{"formula": "Pd2Ni", "sg": "I4/mmm", "case": "(001) face, 5.4 Å thick", "xc": "hybrid DFT (HSE06)", "remark": "doubtful: it includes the strain energy of another functional's geometry", "surface energy [J m-2]": 1.23}
{"formula": "ScZr8", "sg": "I4/mmm", "case": "(001) face, 8.8 Å thick", "xc": "DFT (PBEsol)", "surface energy [J m-2]": 1.55}